decomposition of surface-bound RuCl4 to surface-bound RuCl3 and chlorine adatom on Ru(0001) / optB88-vdW//rev-vdW-DF2 (remark: this method puts whole depositions too far uphill) / reaction energy relative to isolated adsorbed species, without coadsorbate interactions -0.04 eV
bare TiN(100), reaction GaMe3 → C3H8Ga* + H* (by C-H scission, on the surface's metal atoms; GaMe3 = trimethylgallium), 1.16 nm² cell / optB88-vdW//r²SCAN+rVV10 (remark: not checked against measurements) / E(adsorbed products) − E(separated reactants) -0.27 eV
bond-breaking step CH3CH2OH* → CH2CH2OH* + H* on bromine-precovered molybdenum (110), 5.3 Br nm⁻², in-plane cell area 1.12 nm² / optB88-vdW//rev-vdW-DF2 (remark: not checked against measurements; the layer rearranges into a higher form than its reference, and a lower one may exist) / reaction energy relative to isolated adsorbed species, without coadsorbate interactions 0.08 eV
dissociation of adsorbed CNH to adsorbed NH and C on the Si termination of PtSi(011) (cell with b < a < c) / RPBE//rev-vdW-DF2 (remark: not checked against measurements; the surface itself rearranges) / reaction energy relative to isolated adsorbed species, without coadsorbate interactions 1.10 eV
amorphous Ta2O5 film surface with an areal OH density of 4.7/nm², reaction [C6H6N]* + MoCl5 → Cl* + [C6H6N]MoCl4* at a full inhibitor layer of aniline (bound by aniline + OH* → C6H6N* + H2O; 3.9 per nm²), A = 1.27 nm² per cell / HSE06-D3(BJ)//r²SCAN+rVV10 (remark: not checked against measurements; in the adsorbed product the ligand only bridges to the surface; one patch of a glass that a learned potential made; the slab has a lower form) / E(adsorbed products) − E(separated reactants) -0.90 eV
the reaction CH3CH* → CH2CH* + H* on Si-terminated C54-TiSi2(111) / optB88-vdW//rev-vdW-DF2 (remark: not checked against measurements) / reaction energy relative to isolated adsorbed species, without coadsorbate interactions 0.03 eV
bond-breaking step N2H4* → NH2NH* + H* on fluorine-precovered iridium (111), 13.6 F nm⁻², in-plane cell area 1.03 nm² / optB88-vdW//rev-vdW-DF2 (remark: not checked against measurements) / reaction energy relative to isolated adsorbed species, without coadsorbate interactions 1.22 eV
the reaction SiI2OCH(CH2N(CH3)2)(CH3)* → SiIOCH(CH2N(CH3)2)(CH3)* + I* on Ni/Si-terminated NiSi(111) / rev-vdW-DF2 (remark: not checked against measurements) / reaction energy relative to isolated adsorbed species, without coadsorbate interactions -0.40 eV
elementary step Co(CH2CHCH2)(CO)3* → Co(CO)3* + CH2CHCH2* on CoAl(110) with mixed Al/Co termination / rev-vdW-DF2 (remark: this method puts whole depositions too far uphill) / reaction energy relative to isolated adsorbed species, without coadsorbate interactions -3.07 eV
reaction Ru(dmbd)(CO)2* → Ru(dmbd)(CO)* + CO* on Al-terminated RuAl(100), dmbd: 2,3-dimethylbutadiene / optB88-vdW//rev-vdW-DF2 (remark: this method puts whole depositions too far uphill) / reaction energy relative to isolated adsorbed species, without coadsorbate interactions -0.12 eV
reaction Co(tmeda)* → Co(CH3N(CH3)CH2CHN(CH3)CH3)* + H* on Co(0001), tmeda: tetramethylethylenediamine / r²SCAN+rVV10//rev-vdW-DF2 (remark: this method puts whole depositions too far uphill) / reaction energy relative to isolated adsorbed species, without coadsorbate interactions 0.50 eV
elementary step SiF3CH3* → CH3* + SiF3* on Ni-terminated δ-phase Ni2Si(100) (b < a < c setting) / optB88-vdW//rev-vdW-DF2 (remark: not checked against measurements) / reaction energy relative to isolated adsorbed species, without coadsorbate interactions -0.10 eV
amorphous HfO2 film surface with an areal OH density of 6.7/nm², reaction [C4H9S]* + MoCl5 → Cl* + [C4H9S]MoCl4 at a full inhibitor layer of butanethiol (bound by BuSH + OH* → C4H9S* + H2O; 3.3 per nm²), A = 1.19 nm² per cell / HSE06-D3(BJ)//r²SCAN+rVV10 (remark: not checked against measurements; one patch of a glass that a learned potential made; the separated products may be too high) / net reaction energy with reactants and products at infinite separation -0.73 eV
otherwise H-covered Si(001) with a (2×1) reconstruction, reaction SiH2CH3* → SiH* + CH4(g) (elimination from an adsorbed fragment; the group's CH3 leaves with one of its own H atoms) at the two atoms of one dimer (Si-SiH2CH3 and Si-H), A = 2.36 nm² per surface cell / RPBE//r²SCAN+rVV10 (remark: not checked against measurements) / reaction energy to the separated products 1.51 eV / reaction energy with products still adsorbed 1.60 eV / desorption energy of the gas-phase product -0.09 eV
methylated amorphous SiO2 with 2.8 Si-CH3/nm² and 1.4 OH/nm² (model of SiOCH), reaction O-H* + MoO2Br2 → O-MoOBr2(OH)*, A = 1.45 nm² per cell / r²SCAN+rVV10 (remark: not checked against measurements; one patch of a glass that a learned potential made; the slab may have a lower form) / E(adsorbed products) − E(separated reactants) -0.50 eV
the reaction SiCl3F* → SiCl2F* + Cl* on Si-terminated TaSi2(10-12) / rev-vdW-DF2 (remark: not checked against measurements) / reaction energy relative to isolated adsorbed species, without coadsorbate interactions -0.97 eV